First-principles data

When gaseous Ir(iPr-amd)(CO)⁻ (doublet, anion of: carbonyl(N,N'-diisopropylacetamidinato)iridium) is calculated with ωB97X-D3(BJ), the shortest central atom–ligand distance d(Ir–N) is 2.171 Å, the max. central atom-ligand distance d(Ir-N) is 2.233 Å, the distance from central Ir to ligand C is 1.788 Å, the smallest ∠(C–Ir–N) is 116 deg, the largest angle subtended at Ir by C and N is 175 deg and the N–Ir–N valence angle is 60 deg.

We ran ωB97X-D3(BJ) on gaseous Ir(iPr-amd)(CO) (name: carbonyl(N,N'-diisopropylacetamidinato)iridium) and found that its shortest central atom–ligand distance d(Ir–N) is 1.980 Å, its max. central atom-ligand distance d(Ir-N) is 2.106 Å, its distance from central Ir to ligand C is 1.826 Å, its smallest ∠(C–Ir–N) is 102 deg, its largest angle subtended at Ir by C and N is 166 deg and its N–Ir–N valence angle is 64 deg.